Calculated properties

| Compound | Symmetry | Case | Method | Result |
|---|---|---|---|---|
| Pd3Ag3Sn2 | Pmm2, no. 25 | under biaxial strain of -2.4% in the (100) plane, other dimensions fixed | DFT-LDA | D(E) averaged from about 0.2 eV below to about 0.2 eV above EF 0.394 states/eV per atom |
| AuGaSi | F-43m, no. 216 | - | RPBE | D(E) averaged from about 0.2 eV below to about 0.2 eV above EF 0.359 states/eV per atom; Fermi-surface average of vF 10.05 10⁵ m/s |